Relaxed structures from a DFT study of V at the Σ19 (116)[1-10] symmetric tilt grain boundary in bcc Mo

They can include metastable forms and reference structures, such as a clean host or a free molecule. Learned potentials proposed many of the starting structures, and made any amorphous part.

A periodic cell (Mo107V), relaxed in r2SCAN with the first 14 atoms held:
108
Lattice="4.4559 6.867 0 -4.4559 6.867 0 0 0 28.1963" pbc="T T T"
Mo 1.114 2.808 0.49
Mo -1.114 4.983 0.503
Mo 1.114 9.675 0.49
Mo -1.114 11.85 0.503
Mo -3.342 7.111 1.03
Mo 1.114 7.111 1.03
Mo -1.114 2.448 1.872
Mo -1.114 9.315 1.872
Mo -1.114 6.894 26.593
Mo 3.342 6.894 26.593
Mo 1.114 4.845 27.133
Mo 1.114 11.712 27.133
Mo -1.114 2.544 27.307
Mo -1.114 9.411 27.307
Mo 1.114 4.705 2.206
Mo 1.114 11.572 2.207
Mo -1.114 6.812 2.648
Mo 3.342 6.813 2.647
Mo 1.114 2.092 3.327
Mo 1.114 8.959 3.327
Mo -1.114 4.306 3.744
Mo -1.114 11.172 3.744
Mo -3.342 6.462 4.236
Mo 1.113 6.462 4.236
Mo -1.114 1.755 4.816
Mo -1.114 8.621 4.817
Mo 1.115 3.941 5.292
Mo 1.114 10.808 5.292
Mo -1.113 6.113 5.78
Mo 3.342 6.114 5.779
Mo -3.341 8.272 6.327
Mo 1.113 8.272 6.327
Mo -1.114 3.581 6.829
Mo -1.114 10.447 6.83
Mo -3.342 5.755 7.326
Mo 1.114 5.755 7.326
Mo -1.114 7.91 7.877
Mo 3.342 7.911 7.874
Mo 1.114 3.221 8.366
Mo 1.114 10.088 8.366
Mo -1.114 5.393 8.868
Mo 3.342 5.394 8.868
Mo -3.34 7.563 9.395
Mo 1.113 7.563 9.395
Mo -1.114 2.865 9.914
Mo -1.114 9.728 9.916
Mo 1.117 5.067 10.36
Mo 1.111 11.933 10.36
Mo -1.113 7.213 10.971
Mo 3.343 7.214 10.96
Mo 1.117 2.487 11.445
Mo 1.112 9.355 11.445
Mo -1.114 4.728 11.87
Mo -1.114 11.599 11.887
Mo -3.343 6.878 12.514
Mo 1.115 6.878 12.514
Mo -1.114 2.049 13.022
Mo -1.114 8.939 13.051
Mo 1.15 4.368 13.254
Mo 1.079 11.235 13.255
Mo 1.116 1.884 14.605
Mo -1.113 4.029 14.59
Mo 1.113 8.751 14.605
V -1.114 10.853 14.601
Mo 3.341 6.527 15.059
Mo -1.115 6.599 15.088
Mo 1.133 4.381 15.961
Mo 1.094 11.247 15.961
Mo -1.114 2.122 16.278
Mo -1.114 9.023 16.279
Mo -3.342 6.897 16.709
Mo 1.112 6.897 16.709
Mo -1.115 4.762 17.398
Mo -1.114 11.624 17.377
Mo 1.11 2.543 17.825
Mo 1.116 9.41 17.824
Mo -1.115 7.264 18.297
Mo 3.341 7.256 18.303
Mo 1.115 5.108 18.889
Mo 1.113 11.975 18.889
Mo -1.114 2.921 19.359
Mo -1.114 9.789 19.365
Mo -3.341 7.618 19.846
Mo 1.114 7.618 19.846
Mo -1.114 5.465 20.395
Mo 3.342 5.465 20.393
Mo 1.114 3.293 20.902
Mo 1.114 10.16 20.902
Mo -1.114 7.987 21.39
Mo 3.342 7.986 21.392
Mo -3.342 5.836 21.946
Mo 1.115 5.836 21.946
Mo -1.114 3.661 22.434
Mo -1.114 10.528 22.435
Mo -3.342 8.356 22.929
Mo 1.114 8.356 22.929
Mo -1.113 6.19 23.464
Mo 3.343 6.191 23.463
Mo 1.115 4.031 23.988
Mo 1.114 10.898 23.988
Mo -1.114 1.828 24.42
Mo -1.114 8.694 24.42
Mo -3.341 6.556 25.04
Mo 1.115 6.556 25.039
Mo -1.113 4.421 25.517
Mo -1.113 11.288 25.517
Mo 1.114 2.179 25.923
Mo 1.114 9.046 25.924

A periodic cell (Mo107V), relaxed in r2SCAN with the first 14 atoms held:
108
Lattice="4.4559 6.867 0 -4.4559 6.867 0 0 0 28.1963" pbc="T T T"
Mo 1.114 2.808 0.49
Mo -1.114 4.983 0.503
Mo 1.114 9.675 0.49
Mo -1.114 11.85 0.503
Mo -3.342 7.111 1.03
Mo 1.114 7.111 1.03
Mo -1.114 2.448 1.872
Mo -1.114 9.315 1.872
Mo -1.114 6.894 26.593
Mo 3.342 6.894 26.593
Mo 1.114 4.845 27.133
Mo 1.114 11.712 27.133
Mo -1.114 2.544 27.307
Mo -1.114 9.411 27.307
Mo 1.114 4.687 2.206
Mo 1.114 11.554 2.206
Mo -1.115 6.79 2.642
Mo 3.341 6.79 2.642
Mo 1.113 2.052 3.32
Mo 1.113 8.919 3.32
Mo -1.115 4.264 3.742
Mo -1.115 11.131 3.742
Mo -3.343 6.411 4.234
Mo 1.113 6.411 4.235
Mo -1.114 8.558 4.809
Mo 3.342 8.558 4.809
Mo 1.114 3.872 5.286
Mo 1.114 10.739 5.287
Mo -1.113 6.039 5.77
Mo 3.341 6.039 5.77
Mo -3.342 8.183 6.323
Mo 1.114 8.182 6.322
Mo -1.114 3.484 6.819
Mo -1.114 10.351 6.819
Mo -3.342 5.653 7.317
Mo 1.114 5.653 7.319
Mo -1.115 7.797 7.871
Mo 3.343 7.797 7.871
Mo 1.114 3.1 8.352
Mo 1.114 9.965 8.358
Mo -1.113 5.276 8.835
Mo 3.341 5.277 8.836
Mo -3.341 7.428 9.4
Mo 1.115 7.421 9.396
Mo -1.118 2.706 9.893
Mo -1.109 9.573 9.893
Mo 1.114 4.915 10.348
Mo 1.115 11.789 10.326
Mo -1.112 7.042 10.988
Mo 3.341 7.042 10.988
Mo 1.114 2.3 11.428
Mo 1.115 9.138 11.433
Mo -1.097 4.522 11.782
Mo -1.131 11.389 11.782
Mo -3.342 6.709 12.56
Mo 1.114 6.651 12.589
Mo -1.114 1.954 13.083
V 1.113 4.088 13.13
Mo -1.115 8.821 13.083
Mo 1.113 11.018 13.153
Mo -1.078 4.247 14.504
Mo -1.15 11.114 14.504
Mo 1.114 1.999 14.621
Mo 1.114 8.856 14.648
Mo -1.117 6.772 15.18
Mo 3.344 6.772 15.18
Mo 1.114 4.594 15.868
Mo 1.114 11.448 15.892
Mo -1.11 2.34 16.274
Mo -1.118 9.207 16.275
Mo -3.342 7.073 16.732
Mo 1.113 7.08 16.736
Mo -1.111 4.924 17.378
Mo -1.118 11.791 17.378
Mo 1.113 2.708 17.806
Mo 1.113 9.579 17.81
Mo -1.116 7.411 18.318
Mo 3.342 7.411 18.318
Mo -3.343 5.237 18.867
Mo 1.113 5.237 18.865
Mo -1.114 3.055 19.358
Mo -1.114 9.922 19.358
Mo -3.342 7.741 19.845
Mo 1.114 7.742 19.846
Mo -1.114 5.58 20.394
Mo 3.341 5.58 20.394
Mo 1.114 3.401 20.895
Mo 1.114 10.268 20.896
Mo -1.115 8.09 21.395
Mo 3.342 8.09 21.394
Mo -3.342 5.926 21.94
Mo 1.114 5.927 21.94
Mo -1.114 3.746 22.431
Mo -1.114 10.613 22.432
Mo -3.341 8.433 22.925
Mo 1.114 8.433 22.925
Mo -1.113 6.257 23.466
Mo 3.343 6.257 23.466
Mo 1.114 4.089 23.984
Mo 1.115 10.956 23.985
Mo -1.114 1.88 24.419
Mo -1.114 8.748 24.419
Mo -3.342 6.593 25.04
Mo 1.114 6.593 25.041
Mo -1.113 4.453 25.518
Mo -1.113 11.32 25.518
Mo 1.114 2.21 25.919
Mo 1.114 9.077 25.92

A periodic cell (Mo107V), relaxed in r2SCAN with the first 14 atoms held:
108
Lattice="4.4559 6.867 0 -4.4559 6.867 0 0 0 28.1963" pbc="T T T"
Mo 1.114 2.808 0.49
Mo -1.114 4.983 0.503
Mo 1.114 9.675 0.49
Mo -1.114 11.85 0.503
Mo -3.342 7.111 1.03
Mo 1.114 7.111 1.03
Mo -1.114 2.448 1.872
Mo -1.114 9.315 1.872
Mo -1.114 6.894 26.593
Mo 3.342 6.894 26.593
Mo 1.114 4.845 27.133
Mo 1.114 11.712 27.133
Mo -1.114 2.544 27.307
Mo -1.114 9.411 27.307
Mo 1.114 4.702 2.203
Mo 1.114 11.569 2.203
Mo -1.114 6.808 2.643
Mo 3.341 6.808 2.644
Mo 1.114 2.084 3.321
Mo 1.114 8.951 3.321
Mo -1.114 4.298 3.74
Mo -1.114 11.165 3.74
Mo -3.342 6.452 4.231
Mo 1.113 6.452 4.231
Mo -1.114 1.743 4.81
Mo -1.114 8.61 4.81
Mo 1.114 3.928 5.285
Mo 1.114 10.795 5.285
Mo -1.114 6.099 5.771
Mo 3.342 6.099 5.77
Mo -3.342 8.254 6.318
Mo 1.114 8.254 6.318
Mo -1.114 3.561 6.821
Mo -1.114 10.428 6.821
Mo -3.342 5.735 7.314
Mo 1.114 5.735 7.314
Mo -1.114 7.887 7.866
Mo 3.342 7.887 7.865
Mo 1.114 3.197 8.355
Mo 1.114 10.063 8.355
Mo -1.114 5.37 8.85
Mo 3.342 5.37 8.849
Mo -3.341 7.537 9.383
Mo 1.115 7.537 9.383
Mo -1.113 2.831 9.905
Mo -1.113 9.699 9.905
Mo 1.115 5.036 10.338
Mo 1.114 11.903 10.337
Mo -1.113 7.179 10.957
Mo 3.343 7.177 10.956
Mo 1.115 2.446 11.435
Mo 1.115 9.313 11.435
Mo -1.114 4.686 11.84
Mo -1.114 11.554 11.843
Mo -3.342 6.846 12.505
Mo 1.114 6.846 12.505
Mo -1.114 2.027 13.048
Mo -1.114 8.901 13.045
Mo 1.116 4.33 13.222
Mo 1.112 11.197 13.222
Mo 1.116 1.888 14.608
Mo -1.114 4.061 14.598
Mo 1.114 8.755 14.608
Mo -1.114 10.943 14.618
Mo -1.115 6.625 15.128
Mo 3.341 6.621 15.153
Mo 1.132 4.425 15.985
Mo 1.095 11.292 15.985
Mo -1.114 2.167 16.305
Mo -1.114 9.042 16.311
Mo -3.352 6.921 16.745
Mo 1.123 6.921 16.745
Mo -1.114 4.784 17.416
V -1.114 11.65 17.437
Mo 1.121 2.574 17.836
Mo 1.106 9.441 17.837
Mo -1.115 7.279 18.323
Mo 3.341 7.266 18.321
Mo 1.126 5.122 18.898
Mo 1.102 11.989 18.899
Mo -1.114 2.935 19.373
Mo -1.114 9.817 19.369
Mo -3.341 7.635 19.859
Mo 1.114 7.635 19.858
Mo -1.114 5.482 20.404
Mo 3.342 5.479 20.397
Mo 1.113 3.308 20.908
Mo 1.115 10.175 20.908
Mo -1.114 8.004 21.396
Mo 3.342 8.001 21.403
Mo -3.342 5.851 21.952
Mo 1.114 5.851 21.952
Mo -1.114 3.674 22.439
Mo -1.114 10.541 22.442
Mo -3.341 8.367 22.934
Mo 1.114 8.367 22.934
Mo -1.113 6.201 23.47
Mo 3.343 6.201 23.47
Mo 1.115 4.039 23.991
Mo 1.115 10.906 23.991
Mo -1.113 1.836 24.424
Mo -1.113 8.702 24.422
Mo -3.342 6.561 25.043
Mo 1.115 6.561 25.043
Mo -1.113 4.427 25.52
Mo -1.113 11.294 25.521
Mo 1.114 2.185 25.925
Mo 1.114 9.052 25.925

A periodic cell (Mo107V), relaxed in r2SCAN with the first 14 atoms held:
108
Lattice="4.4559 6.867 0 -4.4559 6.867 0 0 0 28.1963" pbc="T T T"
Mo 1.114 2.808 0.49
Mo -1.114 4.983 0.503
Mo 1.114 9.675 0.49
Mo -1.114 11.85 0.503
Mo -3.342 7.111 1.03
Mo 1.114 7.111 1.03
Mo -1.114 2.448 1.872
Mo -1.114 9.315 1.872
Mo -1.114 6.894 26.593
Mo 3.342 6.894 26.593
Mo 1.114 4.845 27.133
Mo 1.114 11.712 27.133
Mo -1.114 2.544 27.307
Mo -1.114 9.411 27.307
Mo 1.114 4.701 2.202
Mo 1.114 11.568 2.203
Mo -1.114 6.806 2.643
Mo 3.341 6.806 2.642
Mo 1.114 2.081 3.323
Mo 1.114 8.948 3.322
Mo -1.114 4.294 3.74
Mo -1.114 11.161 3.739
Mo -3.342 6.448 4.231
Mo 1.113 6.448 4.231
Mo -1.113 1.738 4.81
Mo -1.114 8.604 4.81
Mo 1.114 3.923 5.283
Mo 1.114 10.789 5.285
Mo -1.114 6.094 5.769
Mo 3.342 6.094 5.769
Mo -3.342 8.25 6.322
Mo 1.114 8.247 6.316
Mo -1.114 3.553 6.819
Mo -1.114 10.42 6.819
Mo -3.342 5.727 7.314
Mo 1.114 5.724 7.322
Mo -1.114 7.878 7.861
Mo 3.342 7.878 7.862
Mo 1.114 3.197 8.356
Mo 1.114 10.051 8.351
Mo -1.101 5.358 8.847
Mo 3.33 5.358 8.846
Mo -3.341 7.523 9.376
Mo 1.115 7.511 9.38
Mo -1.105 2.825 9.893
Mo -1.121 9.692 9.893
V 1.115 5.028 10.31
Mo 1.115 11.892 10.327
Mo -1.103 7.159 10.94
Mo 3.333 7.159 10.94
Mo 1.115 2.438 11.41
Mo 1.115 9.299 11.418
Mo -1.099 4.681 11.809
Mo -1.129 11.548 11.809
Mo -3.342 6.834 12.494
Mo 1.114 6.828 12.474
Mo -1.114 2.02 13.03
Mo -1.115 8.887 13.03
Mo 1.114 4.323 13.173
Mo 1.114 11.179 13.196
Mo 1.115 1.89 14.592
Mo -1.11 4.071 14.572
Mo 1.115 8.758 14.59
Mo -1.118 10.938 14.572
Mo -1.115 6.633 15.126
Mo 3.342 6.633 15.126
Mo 1.114 4.429 15.952
Mo 1.114 11.294 15.955
Mo -1.114 2.177 16.289
Mo -1.114 9.043 16.289
Mo -3.342 6.936 16.731
Mo 1.113 6.936 16.731
Mo -1.113 4.793 17.408
Mo -1.115 11.66 17.408
Mo 1.114 2.579 17.825
Mo 1.114 9.447 17.826
Mo -1.115 7.292 18.319
Mo 3.341 7.292 18.319
Mo 1.114 5.134 18.895
Mo 1.114 12.001 18.895
Mo -1.114 2.949 19.371
Mo -1.113 9.816 19.371
Mo -3.342 7.644 19.856
Mo 1.114 7.644 19.857
Mo -1.114 5.489 20.405
Mo 3.342 5.489 20.405
Mo 1.114 3.315 20.907
Mo 1.114 10.182 20.907
Mo -1.114 8.008 21.402
Mo 3.342 8.008 21.402
Mo -3.342 5.855 21.951
Mo 1.114 5.855 21.951
Mo -1.114 3.679 22.441
Mo -1.114 10.546 22.441
Mo -3.341 8.372 22.935
Mo 1.114 8.372 22.935
Mo -1.113 6.205 23.47
Mo 3.343 6.205 23.47
Mo 1.115 4.043 23.991
Mo 1.115 10.91 23.991
Mo -1.113 1.839 24.424
Mo -1.113 8.706 24.424
Mo -3.341 6.564 25.043
Mo 1.115 6.563 25.042
Mo -1.113 4.429 25.521
Mo -1.113 11.296 25.521
Mo 1.114 2.186 25.926
Mo 1.114 9.053 25.926

A periodic cell (Mo107V), relaxed in r2SCAN with the first 14 atoms held:
108
Lattice="4.4559 6.867 0 -4.4559 6.867 0 0 0 28.1963" pbc="T T T"
Mo 1.114 2.808 0.49
Mo -1.114 4.983 0.503
Mo 1.114 9.675 0.49
Mo -1.114 11.85 0.503
Mo -3.342 7.111 1.03
Mo 1.114 7.111 1.03
Mo -1.114 2.448 1.872
Mo -1.114 9.315 1.872
Mo -1.114 6.894 26.593
Mo 3.342 6.894 26.593
Mo 1.114 4.845 27.133
Mo 1.114 11.712 27.133
Mo -1.114 2.544 27.307
Mo -1.114 9.411 27.307
Mo 1.114 4.702 2.204
Mo 1.114 11.57 2.204
Mo -1.115 6.809 2.645
Mo 3.341 6.809 2.645
Mo 1.113 2.086 3.323
Mo 1.113 8.953 3.323
Mo -1.115 4.299 3.742
Mo -1.115 11.166 3.741
Mo -3.343 6.454 4.234
Mo 1.113 6.454 4.234
Mo -1.114 1.745 4.812
Mo -1.115 8.612 4.812
Mo 1.113 3.93 5.288
Mo 1.114 10.798 5.288
Mo -1.114 6.102 5.773
Mo 3.341 6.102 5.773
Mo -3.343 8.258 6.322
Mo 1.113 8.258 6.321
Mo -1.115 3.565 6.824
Mo -1.116 10.432 6.824
Mo -3.343 5.738 7.319
Mo 1.113 5.739 7.32
Mo -1.115 7.892 7.87
Mo 3.341 7.892 7.869
Mo 1.113 3.203 8.36
Mo 1.113 10.069 8.358
Mo -1.114 5.376 8.854
Mo 3.34 5.376 8.854
Mo -3.343 7.544 9.389
Mo 1.113 7.544 9.387
Mo -1.113 2.84 9.909
Mo -1.117 9.707 9.909
Mo 1.113 11.909 10.346
Mo 1.113 5.043 10.353
Mo -1.117 7.187 10.961
Mo 3.343 7.187 10.961
Mo 1.113 2.458 11.447
Mo 1.113 9.325 11.436
Mo -1.111 4.698 11.847
Mo -1.121 11.565 11.847
Mo -3.344 6.85 12.509
Mo 1.112 6.86 12.509
Mo -1.113 2.037 13.041
Mo -1.119 8.904 13.041
Mo 1.112 11.204 13.224
Mo 1.112 4.357 13.263
Mo 1.113 1.898 14.625
Mo -1.098 4.058 14.605
Mo 1.113 8.752 14.598
Mo -1.132 10.925 14.605
Mo -1.093 6.609 15.118
Mo 3.317 6.609 15.118
V 1.113 4.397 15.991
Mo 1.112 11.281 15.967
Mo -1.106 2.162 16.296
Mo -1.125 9.029 16.296
Mo -3.344 6.915 16.732
Mo 1.112 6.909 16.726
Mo -1.099 4.773 17.405
Mo -1.133 11.639 17.405
Mo 1.112 2.57 17.827
Mo 1.112 9.425 17.826
Mo -1.114 7.273 18.313
Mo 3.338 7.273 18.313
Mo 1.113 5.116 18.881
Mo 1.113 11.987 18.892
Mo -1.117 2.934 19.369
Mo -1.113 9.801 19.369
Mo -3.343 7.637 19.845
Mo 1.113 7.631 19.856
Mo -1.116 5.48 20.402
Mo 3.341 5.48 20.402
Mo 1.113 3.307 20.908
Mo 1.113 10.171 20.903
Mo -1.116 7.998 21.396
Mo 3.342 7.998 21.396
Mo -3.343 5.845 21.949
Mo 1.113 5.847 21.948
Mo -1.114 3.67 22.439
Mo -1.115 10.537 22.439
Mo -3.342 8.364 22.93
Mo 1.113 8.365 22.932
Mo -1.113 6.199 23.468
Mo 3.341 6.199 23.468
Mo 1.114 4.038 23.99
Mo 1.114 10.905 23.989
Mo -1.114 1.834 24.422
Mo -1.114 8.701 24.422
Mo -3.342 6.56 25.041
Mo 1.114 6.56 25.04
Mo -1.113 4.426 25.519
Mo -1.113 11.292 25.519
Mo 1.114 2.184 25.924
Mo 1.114 9.05 25.925

A periodic cell (Mo107V), relaxed in r2SCAN with the first 14 atoms held:
108
Lattice="4.4559 6.867 0 -4.4559 6.867 0 0 0 28.1963" pbc="T T T"
Mo 1.114 2.808 0.49
Mo -1.114 4.983 0.503
Mo 1.114 9.675 0.49
Mo -1.114 11.85 0.503
Mo -3.342 7.111 1.03
Mo 1.114 7.111 1.03
Mo -1.114 2.448 1.872
Mo -1.114 9.315 1.872
Mo -1.114 6.894 26.593
Mo 3.342 6.894 26.593
Mo 1.114 4.845 27.133
Mo 1.114 11.712 27.133
Mo -1.114 2.544 27.307
Mo -1.114 9.411 27.307
Mo 1.114 4.702 2.203
Mo 1.114 11.569 2.203
Mo -1.114 6.807 2.643
Mo 3.342 6.808 2.643
Mo 1.114 2.083 3.322
Mo 1.114 8.95 3.322
Mo -1.114 4.297 3.74
Mo -1.114 11.164 3.74
Mo -3.342 6.452 4.231
Mo 1.114 6.452 4.231
Mo -1.113 1.742 4.81
Mo -1.113 8.609 4.81
Mo 1.115 3.927 5.285
Mo 1.115 10.794 5.285
Mo -1.113 6.098 5.77
Mo 3.343 6.098 5.77
Mo -3.341 8.253 6.318
Mo 1.115 8.254 6.318
Mo -1.113 3.56 6.821
Mo -1.113 10.427 6.821
Mo -3.341 5.734 7.315
Mo 1.115 5.734 7.315
Mo -1.113 7.886 7.865
Mo 3.343 7.886 7.865
Mo 1.115 3.196 8.355
Mo 1.115 10.062 8.355
Mo -1.113 5.369 8.85
Mo 3.343 5.369 8.85
Mo -3.34 7.536 9.383
Mo 1.116 7.536 9.383
Mo -1.111 2.83 9.905
Mo -1.113 9.697 9.905
Mo 1.115 5.034 10.34
Mo 1.115 11.901 10.338
Mo -1.113 7.176 10.954
Mo 3.345 7.176 10.954
Mo 1.116 2.446 11.438
Mo 1.116 9.312 11.433
Mo -1.111 4.687 11.842
Mo -1.115 11.554 11.842
Mo -3.341 6.841 12.504
Mo 1.115 6.845 12.503
Mo -1.111 2.022 13.043
Mo -1.115 8.889 13.043
Mo 1.115 4.336 13.228
Mo 1.115 11.19 13.219
Mo 1.116 1.881 14.623
Mo -1.113 4.049 14.598
Mo 1.115 8.743 14.611
Mo -1.112 10.916 14.598
Mo -1.107 6.616 15.135
Mo 3.336 6.615 15.135
Mo 1.115 4.379 15.994
Mo 1.114 11.286 15.976
Mo -1.102 2.161 16.314
Mo -1.124 9.028 16.314
Mo 1.114 6.913 16.736
Mo -3.342 6.929 16.75
Mo -1.106 4.767 17.423
Mo -1.122 11.634 17.423
V 1.114 2.561 17.847
Mo 1.114 9.43 17.835
Mo -1.123 7.285 18.322
Mo 3.35 7.285 18.322
Mo 1.115 5.111 18.903
Mo 1.115 11.99 18.905
Mo -1.103 2.933 19.372
Mo -1.123 9.8 19.372
Mo -3.341 7.645 19.849
Mo 1.115 7.63 19.859
Mo -1.115 5.48 20.409
Mo 3.344 5.48 20.409
Mo 1.114 3.305 20.9
Mo 1.114 10.172 20.906
Mo -1.114 8 21.401
Mo 3.342 8 21.401
Mo -3.341 5.85 21.951
Mo 1.115 5.849 21.955
Mo -1.113 3.673 22.442
Mo -1.114 10.54 22.442
Mo -3.341 8.366 22.933
Mo 1.115 8.366 22.933
Mo -1.113 6.2 23.47
Mo 3.343 6.2 23.47
Mo 1.115 4.038 23.991
Mo 1.115 10.906 23.99
Mo -1.113 1.834 24.424
Mo -1.113 8.701 24.424
Mo -3.341 6.561 25.042
Mo 1.115 6.561 25.043
Mo -1.112 4.427 25.521
Mo -1.113 11.294 25.522
Mo 1.114 2.184 25.926
Mo 1.114 9.052 25.925

A periodic cell (Mo107V, net moment 1 μB), relaxed in r2SCAN with the first 14 atoms held:
108
Lattice="4.4559 6.867 0 -4.4559 6.867 0 0 0 28.1963" pbc="T T T"
Mo 1.114 2.808 0.49
Mo -1.114 4.983 0.503
Mo 1.114 9.675 0.49
Mo -1.114 11.85 0.503
Mo -3.342 7.111 1.03
Mo 1.114 7.111 1.03
Mo -1.114 2.448 1.872
Mo -1.114 9.315 1.872
Mo -1.114 6.894 26.593
Mo 3.342 6.894 26.593
Mo 1.114 4.845 27.133
Mo 1.114 11.712 27.133
Mo -1.114 2.544 27.307
Mo -1.114 9.411 27.307
Mo 1.114 4.701 2.202
Mo 1.114 11.568 2.202
Mo -1.114 6.806 2.641
Mo 3.342 6.806 2.641
Mo 1.114 2.08 3.32
Mo 1.114 8.947 3.319
Mo -1.114 4.295 3.738
Mo -1.114 11.161 3.738
Mo -3.342 6.448 4.229
Mo 1.114 6.448 4.229
Mo -1.114 1.738 4.807
Mo -1.113 8.604 4.807
Mo 1.115 3.922 5.282
Mo 1.114 10.789 5.282
Mo -1.114 6.093 5.767
Mo 3.342 6.093 5.766
Mo -3.342 8.247 6.315
Mo 1.114 8.247 6.315
Mo -1.114 3.554 6.816
Mo -1.114 10.42 6.817
Mo -3.342 5.727 7.311
Mo 1.114 5.727 7.311
Mo -1.114 7.878 7.861
Mo 3.342 7.879 7.86
Mo 1.114 3.187 8.35
Mo 1.115 10.054 8.35
Mo -1.113 5.361 8.844
Mo 3.342 5.361 8.841
Mo -3.341 7.526 9.379
Mo 1.115 7.526 9.379
Mo -1.113 2.82 9.894
Mo -1.113 9.686 9.899
Mo 1.116 5.025 10.331
Mo 1.113 11.892 10.331
Mo -1.113 7.164 10.954
Mo 3.343 7.169 10.953
Mo 1.117 2.431 11.427
Mo 1.113 9.298 11.427
Mo -1.114 4.67 11.831
Mo -1.114 11.544 11.828
Mo -3.336 6.835 12.506
Mo 1.109 6.835 12.506
Mo -1.114 2.027 13.032
Mo -1.114 8.888 13.046
Mo 1.118 4.312 13.209
Mo 1.11 11.179 13.209
Mo 1.097 1.885 14.608
Mo -1.113 4.072 14.584
Mo 1.133 8.752 14.609
Mo -1.113 10.924 14.583
Mo -1.114 6.634 15.119
V 3.342 6.62 15.116
Mo 1.117 4.439 15.968
Mo 1.111 11.306 15.968
Mo -1.114 2.168 16.294
Mo -1.114 9.049 16.292
Mo -3.329 6.938 16.752
Mo 1.1 6.938 16.751
Mo -1.114 4.777 17.414
Mo -1.114 11.664 17.411
Mo 1.115 2.576 17.833
Mo 1.112 9.443 17.833
Mo -1.114 7.286 18.317
Mo 3.341 7.289 18.317
Mo 1.114 5.132 18.904
Mo 1.114 11.999 18.904
Mo -1.113 2.947 19.379
Mo -1.113 9.815 19.372
Mo -3.343 7.644 19.868
Mo 1.116 7.644 19.868
Mo -1.114 5.486 20.407
Mo 3.342 5.485 20.411
Mo 1.113 3.313 20.912
Mo 1.115 10.18 20.912
Mo -1.114 8.005 21.401
Mo 3.342 8.004 21.402
Mo -3.342 5.853 21.956
Mo 1.115 5.853 21.956
Mo -1.114 3.676 22.444
Mo -1.114 10.544 22.443
Mo -3.341 8.371 22.94
Mo 1.114 8.371 22.94
Mo -1.113 6.204 23.472
Mo 3.343 6.204 23.473
Mo 1.115 4.042 23.993
Mo 1.114 10.909 23.994
Mo -1.113 1.837 24.425
Mo -1.113 8.704 24.426
Mo -3.341 6.563 25.045
Mo 1.115 6.562 25.045
Mo -1.113 4.427 25.522
Mo -1.113 11.294 25.521
Mo 1.114 2.185 25.929
Mo 1.114 9.052 25.929

A slab (Mo107V), relaxed in r2SCAN with the first 14 atoms held:
108
Lattice="4.4559 6.867 0 -4.4559 6.867 0 0 0 39.98" pbc="T T F"
Mo -1.113 6.954 18.646
Mo 3.343 6.954 18.646
Mo 1.115 4.88 19.193
Mo 1.115 11.747 19.193
Mo -1.113 2.616 19.312
Mo -1.113 9.483 19.312
Mo 1.115 2.745 20.704
Mo -1.113 4.949 20.741
Mo 1.115 9.612 20.704
Mo -1.113 11.816 20.741
Mo -3.341 7.062 21.288
Mo 1.115 7.062 21.288
Mo -1.113 2.389 22.086
Mo -1.113 9.256 22.086
Mo -1.113 4.166 6.501
Mo -1.113 11.033 6.5
Mo 1.115 1.922 6.999
Mo 1.115 8.789 6.999
Mo -1.113 6.512 7.424
Mo 3.343 6.512 7.424
Mo 1.115 4.422 7.796
Mo 1.115 11.289 7.796
Mo -1.113 2.304 8.276
Mo -1.113 9.171 8.276
Mo -3.341 6.992 8.816
Mo 1.115 6.992 8.816
Mo -1.113 4.832 9.397
Mo -1.113 11.699 9.397
Mo 1.115 2.665 9.897
Mo 1.115 9.532 9.897
Mo -1.113 7.353 10.406
Mo 3.343 7.353 10.406
Mo -3.341 5.181 10.884
Mo 1.115 5.181 10.884
Mo -1.113 3.003 11.396
Mo -1.113 9.87 11.396
Mo -3.341 7.702 11.908
Mo 1.115 7.702 11.908
Mo -1.113 5.541 12.44
Mo 3.343 5.541 12.44
Mo 1.115 3.38 12.954
Mo 1.115 10.247 12.954
Mo -1.113 8.069 13.436
Mo 3.343 8.069 13.436
Mo -3.341 5.911 13.975
Mo 1.115 5.911 13.975
Mo -1.113 3.738 14.47
Mo -1.113 10.605 14.47
Mo -3.341 8.426 14.959
Mo 1.115 8.426 14.959
Mo -1.113 6.261 15.511
Mo 3.343 6.261 15.511
Mo 1.115 4.108 16.023
Mo 1.115 10.975 16.023
Mo -1.113 1.897 16.448
Mo -1.113 8.764 16.448
Mo -3.341 6.625 17.087
Mo 1.115 6.625 17.087
Mo -1.113 4.499 17.547
Mo -1.113 11.366 17.547
Mo 1.115 2.257 17.933
Mo 1.115 9.124 17.933
Mo 1.115 4.636 22.432
Mo 1.115 11.503 22.433
Mo -1.112 6.749 22.873
Mo 3.343 6.749 22.873
Mo 1.115 2.023 23.544
Mo 1.115 8.889 23.544
Mo -1.113 4.238 23.96
Mo -1.113 11.105 23.96
Mo -3.341 6.388 24.462
Mo 1.115 6.387 24.462
Mo -1.113 8.548 25.033
Mo 3.343 8.547 25.033
Mo 1.115 3.865 25.513
Mo 1.115 10.732 25.514
Mo -1.112 6.037 26
Mo 3.342 6.037 26
Mo -3.341 8.195 26.545
Mo 1.115 8.194 26.543
Mo -1.113 3.508 27.026
Mo -1.112 10.375 27.026
Mo -3.341 5.668 27.543
Mo 1.115 5.665 27.551
Mo -1.114 7.826 28.072
Mo 3.345 7.826 28.072
Mo 1.115 3.143 28.593
Mo 1.115 9.989 28.581
Mo -1.105 5.306 29.088
Mo 3.336 5.306 29.088
Mo -3.34 7.479 29.566
Mo 1.115 7.462 29.57
Mo -1.106 2.796 30.072
Mo -1.119 9.663 30.072
V 1.115 4.968 30.571
Mo 1.115 11.823 30.573
Mo -1.106 7.107 31.15
Mo 3.337 7.107 31.15
Mo 1.115 2.434 31.681
Mo 1.115 9.288 31.693
Mo -1.103 4.549 32.148
Mo -1.122 11.416 32.148
Mo -3.34 6.623 32.54
Mo 1.115 6.605 32.513
Mo -1.111 2.078 32.967
Mo -1.114 8.945 32.966
Mo 1.115 4.279 33.437
Mo 1.116 11.15 33.464
